First-principles data

MgNbRu2 [P4/mmm] / DFT (r2SCAN) / DOS(E$_{F}$): 0.44 per eV per atom
orthorhombic C$_{5}$H$_{2}$BrI$_{2}$N [Pnma] / r2SCAN+rVV10 / E_above_hull: 377 meV atom⁻¹ / cohesive energy E$_{c}$: 4.56 eV atom⁻¹ / density: 3.45 g/cm3 / spin-orbit-corrected formation energy per atom: 0.204 eV atom⁻¹